ordered PtGe$_{0.5}$Si$_{0.5}$ (Pmc2$_{1}$, orthorhombic), shear strain of +2.25% between the [001] and [100] directions by DFT-PBEsol => ⟨d$_{NN}$⟩ 2.431 Å, minimum first-shell distance around Ge 2.486 Å, longest Ge bond length in the first coordination shell 2.963 Å
CoPd$_{3}$Ni$_{2}$ (Amm2, orthorhombic), biaxially strained by +3% in the (001) plane, cell otherwise fixed by DFT-PBEsol => ⟨d$_{NN}$⟩ 2.561 Å, minimum first-shell distance around Pd 2.550 Å, longest Pd bond length in the first coordination shell 2.728 Å
ScSbSeTe2 (P21/m), -4.5% biaxial strain in the (001) plane, other dimensions held by r2SCAN+D3(BJ) => ⟨d$_{NN}$⟩ 2.746 Å, minimum first-shell distance around Sc 2.661 Å, longest Sc bond length in the first coordination shell 2.974 Å
InBSb2 (P3m1), +1.6% biaxial strain in the (11-20) plane, other dimensions held by DFT-PBEsol => ⟨d$_{NN}$⟩ 2.450 Å, minimum first-shell distance around In 2.747 Å, longest In bond length in the first coordination shell 2.849 Å